Simulation summary

Within LDA, a Bi substitutional on Te in Ga2S2Te [I41md] (1 out of 8) is found to have a total magnetic moment per cell of 1 Bohr magnetons and a maximum local spin moment of 0.861 Bohr magnetons.
Within HISS, H substituting for O (3-fold site) in YSeO3F [P21/c] (1 in 12) (remark: doubtful: the result may have an error that comes from the set-up or the analysis) is found to have a maximum local spin moment of 0.197 Bohr magnetons.
GaPd2La [P63/mmc] was studied in r²SCAN, where its V/N equals 21 Å³ per atom.
V3MnGa2C2 [P3m1] was studied in HSE, where its density of electronic states g(E) within roughly 0.4 eV on either side of the Fermi level equals 0.327 states/eV per atom, its near-EF spin polarization equals -18.63 % and its maximum local spin moment equals 3.373 Bohr magnetons.